compound	space group	system	functional	remark	result
triclinic V₂OF₄	P-1, #2	Ti_V center, 1 out of 8	BEEF-vdW	-	net spin magnetic moment per cell 15 μ_B; largest single-site spin moment (m_max) 2.493 μ_B
monoclinic CoNi₄Si₁₀	C2/m, #12	neutral Co_Si center (site 3 of 5), periodic cell with 45 atoms	r²SCAN	-	mean outward relaxation of the nearest neighbours around the defect 0.119 Å; maximum host-atom displacement 0.142 Å
monoclinic Nb₈B₃C	C2/m, #12	-	PBEsol+DMFT	-	maximum PM-phase persistent d-shell moment 0.093 μ_B; maximum instantaneous local moment of a d shell 1.708 μ_B; effective mass enhancement 1.096
hexagonal SrMgGa₄ (10-10)	P6/mmm, #191	11.8 Å slab	mBEEF	doubtful: it includes the strain energy of another functional's geometry	surface energy 0.86 J m-2
monoclinic Ti₃MoC₄ (010)	C2/m, #12	6.1 Å slab	r²SCAN	-	surface energy 3.43 J m-2
Ti4Pt3NiGe4	R3m	Pd substituting for Ni, 1 in 4	HSE	-	substitution energy E_sub -0.15 eV
tetragonal Ca₂MgCu₄ (101)	I4/mcm, #140	9.0 Å slab	r²SCAN	-	average DOS within approximately ±0.2 eV of the Fermi level 0.469 states/eV per atom
cubic Sc₆In₂O	Fm-3m, #225	Pb_In center, 1 out of 8	GGA-PBEsol	-	substitution energy E_sub 0.15 eV
tetragonal Pt₃Si	I4/mcm, #140	-	GGA-PBEsol	-	volume per atom 14.5 Å³/atom
Ag2CrGaO4	C2/m	neutral Ag vacancy, 32-atom cell	HSE	-	calculated maximum bandgap in the neighbourhood of the Fermi energy 2.165 eV; calculated ε(lowest unoccupied) − ε(highest occupied) 0.000 eV
orthorhombic Pd₈AgZn₂ (001)	Immm, #71	11.9 Å slab	r2SCAN+SOC	-	work function Φ 4.94 eV
rhombohedral LaAg₂Zn (10-10)	R-3m, #166	7.9 Å slab	GGA-PBEsol	-	surface energy 0.93 J m-2